Cu$_{4}$Sn$_{2}$S$_{2}$TeSe$_{3}$ (space group P1, No. 1); MACE-MPA-0 (machine-learned potential); volume 23.6 Å³/atom
Sr3CaZn2 (space group P4/mmm); DFT (LDA); volume 31.9 Å³/atom